Calculations on K2TeO4 (space group I4/mmm) with r2SCAN yield a heat of formation of -1.6 eV atom⁻¹.
With r2SCAN, we obtain for Co2NiSn (space group P4/mmm) an electronic density of states near the Fermi level (within about 0.2 eV) of 0.826 states/eV per atom, a Fermi-surface average of v_F of 3.185 10⁵ m/s, a degree of spin polarisation around E_F of -44.12 % and a largest local magnetic moment (spin contribution) of 1.718 μ_B.